{"compound": "Ag₁₁CuSn₄", "space_group": "Pmm2", "system": "biaxially strained by -2.4% in the (001) plane", "method": "GGA-PBE", "remark": "doubtful", "total energy per atom referenced to zero strain [meV atom⁻¹]": 8.170}
{"compound": "BaCaCd₄Sb₄", "space_group": "P2/m", "system": "uniaxial strain ε = +3% along [010]", "method": "GGA-PBE", "total energy per atom referenced to zero strain [meV atom⁻¹]": 4.667, "longitudinal stress in uniaxial tension (+) or compression (−) [GPa]": 1.572}
{"compound": "BST50 (BaSrTi₂O₆)", "space_group": "P4/mmm", "system": "under +4.5% shear between [110] and [001]", "method": "MACE-MPA-0 (machine-learned potential)", "total energy per atom referenced to zero strain [meV atom⁻¹]": 9.151, "shear stress component [GPa]": 5.141}
{"compound": "MgZnSiO4", "space_group": "Imma", "system": "+1.6% biaxial strain in the (001) plane, other dimensions held", "method": "rigid-ion Morse (force field)", "total energy per atom referenced to zero strain [meV atom⁻¹]": 5.431, "mean biaxial stress (tension positive) [GPa]": 5.259}
{"compound": "6H-zinc selenide", "system": "uniaxial strain ε = +1.5% along [11̄00]", "method": "PET-MAD-S 1.6 (machine-learned potential)", "total energy per atom referenced to zero strain [meV atom⁻¹]": 1.185, "longitudinal stress in uniaxial tension (+) or compression (−) [GPa]": 1.159}
{"compound": "O₆RuSr₂Ti", "space_group": "P4/mmm", "system": "biaxially strained by +2.4% in the (100) plane", "method": "PET-OMat-S (machine-learned potential)", "total energy per atom referenced to zero strain [meV atom⁻¹]": 12.87, "mean biaxial stress (tension positive) [GPa]": 6.685}
{"compound": "EuMg", "space_group": "Pm3̄m", "system": "uniaxial strain ε = -1% along [001]", "method": "PET-OMat-S (machine-learned potential)", "total energy per atom referenced to zero strain [meV atom⁻¹]": 0.146, "longitudinal stress in uniaxial tension (+) or compression (−) [GPa]": -0.152}
{"compound": "K₂NbO₆Ta", "space_group": "R3m", "system": "biaxially strained by -0.75% in the (0001) plane", "method": "rev-vdW-DF2", "total energy per atom referenced to zero strain [meV atom⁻¹]": 1.631, "mean biaxial stress (tension positive) [GPa]": -2.442}
{"compound": "lithium bromide (LiBr)", "space_group": "P6₃/mmc", "system": "biaxially strained by -3% in the (101̄0) plane", "method": "PET-OMAD-S+D3(BJ) (machine-learned potential)", "total energy per atom referenced to zero strain [meV atom⁻¹]": 7.557, "mean biaxial stress (tension positive) [GPa]": -2.368}
{"compound": "tantalum pentoxide (Ta₂O₅)", "space_group": "Pmmn", "system": "uniaxial strain ε = -1% along [001]", "method": "SevenNet-0 (machine-learned potential)", "total energy per atom referenced to zero strain [meV atom⁻¹]": 2.258, "longitudinal stress in uniaxial tension (+) or compression (−) [GPa]": -5.933}
{"compound": "NaAuTe", "space_group": "P63/mmc", "system": "-0.5% uniaxial strain along [0001]", "method": "MACE-MPA-0 (machine-learned potential)", "total energy per atom referenced to zero strain [meV atom⁻¹]": 0.052, "longitudinal stress in uniaxial tension (+) or compression (−) [GPa]": -0.118}
{"compound": "InGaSe2", "system": "sheet, +1.6% uniaxial strain in its plane, at right angles to a shortest lattice vector, other dimensions held", "method": "GGA-PBE", "total energy per atom referenced to zero strain [meV atom⁻¹]": 1.305, "uniaxial stress (tension positive) [N/m]": 0.892}
{"compound": "WMo", "space_group": "Cmmm", "system": "-1.2% biaxial strain in the (001) plane", "method": "WC", "remark": "doubtful", "total energy per atom referenced to zero strain [meV atom⁻¹]": 7.531}
{"compound": "O₄SiSn", "space_group": "F222", "system": "biaxially strained by -3% in the (001) plane", "method": "GGA-PBE", "total energy per atom referenced to zero strain [meV atom⁻¹]": 6.884, "mean biaxial stress (tension positive) [GPa]": -1.955}
{"compound": "Ce3ZrO8", "space_group": "C2/m", "system": "-0.75% biaxial strain in the (100) plane", "method": "PET-OMat-S (machine-learned potential)", "total energy per atom referenced to zero strain [meV atom⁻¹]": 1.045, "mean biaxial stress (tension positive) [GPa]": -1.710}
{"compound": "AsIn₈P₇", "space_group": "R3", "system": "uniaxial strain ε = -3.6% along [0001]", "method": "GGA-PBEsol", "total energy per atom referenced to zero strain [meV atom⁻¹]": 8.912, "longitudinal stress in uniaxial tension (+) or compression (−) [GPa]": -3.219}
{"compound": "FeCo2Ni", "space_group": "P4/mmm", "system": "+1% biaxial strain in the (100) plane, other dimensions held", "method": "EAM (force field)", "total energy per atom referenced to zero strain [meV atom⁻¹]": 2.303, "mean biaxial stress (tension positive) [GPa]": 3.203}
{"compound": "rocksalt strontium telluride", "space_group": "Fm3̄m", "system": "uniaxial strain ε = +2% along [111]", "method": "GGA-PBE", "total energy per atom referenced to zero strain [meV atom⁻¹]": 1.783, "longitudinal stress in uniaxial tension (+) or compression (−) [GPa]": 0.789}
{"compound": "GeSn₂Te₃", "space_group": "P3̄m1", "system": "under +2.4% shear between [11̄00] and [0001]", "method": "GGA-PBEsol", "total energy per atom referenced to zero strain [meV atom⁻¹]": 2.991, "shear stress component [GPa]": 1.379}
{"compound": "Ba₃O₉Ti₂Zr", "space_group": "Cmmm", "system": "uniaxial strain ε = +1.5% along [100]", "method": "MACE-MPA-0+D3(BJ) (machine-learned potential)", "total energy per atom referenced to zero strain [meV atom⁻¹]": 2.361, "longitudinal stress in uniaxial tension (+) or compression (−) [GPa]": 3.666}
{"compound": "Ti2Ru3RhAl2", "space_group": "P4/mmm", "system": "-2% biaxial strain in the (001) plane", "method": "GGA-PBEsol", "remark": "doubtful", "total energy per atom referenced to zero strain [meV atom⁻¹]": 16.62}
{"compound": "rocksalt lead selenide", "system": "biaxially strained by +1% in the (111) plane", "method": "LAK", "total energy per atom referenced to zero strain [meV atom⁻¹]": 1.354, "mean biaxial stress (tension positive) [GPa]": 0.727}
{"compound": "C₂GaNb", "space_group": "P6₃mc", "system": "+3% (112̄0) biaxial strain, out-of-plane dimension fixed", "method": "GGA-PBEsol", "remark": "doubtful", "total energy per atom referenced to zero strain [meV atom⁻¹]": 23.21}
{"compound": "Al₈Cu₄Lu", "space_group": "I4/mmm", "system": "biaxially strained by -0.5% in the (001) plane", "method": "PET-MAD-S 1.6 (machine-learned potential)", "total energy per atom referenced to zero strain [meV atom⁻¹]": 0.489, "mean biaxial stress (tension positive) [GPa]": -1.075}
{"compound": "As₂Ga₄PSb", "space_group": "Pm", "system": "biaxially strained by -2.4% in the (001) plane", "method": "GFN1-xTB (tight binding)", "total energy per atom referenced to zero strain [meV atom⁻¹]": 10.49, "mean biaxial stress (tension positive) [GPa]": -2.866}
{"compound": "Al₃La₂O₉Y", "space_group": "Cmmm", "system": "biaxially strained by -1.6% in the (001) plane", "method": "GGA-PBE", "total energy per atom referenced to zero strain [meV atom⁻¹]": 6.887, "mean biaxial stress (tension positive) [GPa]": -6.460}
{"compound": "NbO₅Ta", "space_group": "P2₁/m", "system": "+3.6% (001) biaxial strain, out-of-plane dimension fixed", "method": "GGA-PBEsol", "total energy per atom referenced to zero strain [meV atom⁻¹]": 56.49, "mean biaxial stress (tension positive) [GPa]": 17.14}
{"compound": "ClCs₂F", "space_group": "R3̄m", "system": "biaxially strained by -1.2% in the (0001) plane", "method": "GGA-PBEsol", "total energy per atom referenced to zero strain [meV atom⁻¹]": 0.730, "mean biaxial stress (tension positive) [GPa]": -0.287}
{"compound": "hcp silver", "system": "biaxially strained by +0.75% in the (112̄0) plane", "method": "SevenNet-0 (machine-learned potential)", "total energy per atom referenced to zero strain [meV atom⁻¹]": 0.564, "mean biaxial stress (tension positive) [GPa]": 0.669}
{"compound": "F₄MgPd", "space_group": "Cmmm", "system": "+2% (010) biaxial strain, out-of-plane dimension fixed", "method": "PET-MAD-S 1.6 (machine-learned potential)", "total energy per atom referenced to zero strain [meV atom⁻¹]": 7.237, "mean biaxial stress (tension positive) [GPa]": 4.426}
{"compound": "CGe₈Si", "space_group": "Imm2", "system": "under +2.25% shear between [100] and [010]", "method": "PET-OMat-S (machine-learned potential)", "total energy per atom referenced to zero strain [meV atom⁻¹]": 1.279, "shear stress component [GPa]": 0.843}
{"compound": "TaRe2S5Se", "system": "sheet, +2.4% uniaxial strain in its plane, at right angles to a shortest lattice vector, other dimensions held", "method": "SevenNet-l3i5 (machine-learned potential)", "total energy per atom referenced to zero strain [meV atom⁻¹]": 5.009, "uniaxial stress (tension positive) [N/m]": 2.177}